Computed values

According to r2SCAN meta-GGA, Bi at the Σ3 (111)[1-10] symmetric tilt grain boundary in fcc Cu (one solute atom per 0.66 nm²) (remark: not checked against measurements) has a free-surface segregation energy from a substitutional site in bulk Cu (negative if bound) (solute at its most stable site on either fracture surface) of -2.79 eV.